Computed values

compound, space group, system, method, remark, result
Sr₃Cu₄Zn₄, "Immm, #71", -, DFT-r2SCAN, -, elastic shear modulus 16 GPa; Young's modulus E 43 GPa
KHoW2O8, C2/c, -, DFT-HSE06, 4f moments left out, net magnetic moment μ 0.00 μB per atom
Ti₃Ni₄Al₂, "P3̄m1, #164", -, DFT-PBEsol, -, smallest principal value of the phonon-limited resistivity tensor at room temperature 113.51 micro-ohm cm; ρ_max/ρ_min over crystal directions 1.01; ρ_ph(77 K) from Ziman's resistivity formula 18.29 micro-ohm cm; phonon-limited (1/ρ)(dρ/dT) at room temperature 0.364 % per K; electron mean free time in the Drude model at room temperature 8.3 fs; PBEsol plasma energy 2.28 eV
TiSn₄O₁₀, "P1̄, #2", -, DFT-HSE06, -, net magnetic moment μ 0.00 μB per atom
palladium sulfate, "C2/c, #15", -, Boltzmann equation in the hybrid HSE06, -, "coherence (tunnelling) conductivity normalised to total κ_L at room temperature (HSE06 + BTE) 3.34 %; ratio of largest to smallest principal lattice thermal conductivity at room temperature from the phonon Boltzmann equation at the HSE06 level 2.21; smallest eigenvalue of κ_lat (HSE06, phonon BTE, T = 300 K) 4.60 W m⁻¹ K⁻¹; mean relative phonon linewidth at room temperature (HSE06) 2.2 %; HSE06 lattice thermal conductivity κ_lat at room temperature, averaged over x, y and z 7.54 W m⁻¹ K⁻¹"
YAgTe₂, "P4̄2₁m, #113", -, DFT-r2SCAN, -, "κ_ph,a (300 K, r2SCAN BTE) 0.99 W m⁻¹ K⁻¹; BTE-calculated b-direction phonon thermal conductivity κ_ph at room temperature in r2SCAN 0.99 W m⁻¹ K⁻¹; κ_L along c at room temperature (r2SCAN-BTE) 1.01 W m⁻¹ K⁻¹; phonon mean free path at 50% cumulative lattice thermal conductivity at room temperature (BTE, r2SCAN) 20.1 nm; mean κ_lat at room temperature with no phonon–isotope scattering (r2SCAN phonon BTE) 1.00 W m⁻¹ K⁻¹; four-phonon contribution to the total scattering rate of heat-carrying phonons at room temperature (BTE, r2SCAN) 13.2 %"
Y2ZnTe, Cmcm, -, G0W0 from r2SCAN, -, G0W0 quasiparticle lifetime of electrons 2 eV above the Fermi level 3.8 fs; inelastic mean free path (IMFP) of 2 eV electrons from G₀W₀ 1.3 nm; inelastic mean free path (IMFP) of 5 eV electrons from G₀W₀ 0.4 nm; τ_h at 2 eV (G₀W₀) 1.9 fs; inelastic mean free path (IMFP) of 2 eV holes from G₀W₀ 0.8 nm
Sc₃GeS₂, "Immm, #71", "wavelength: 633, thickness: 10", DFT-PBEsol, -, redness minus yellowness (a* − b*) -3.2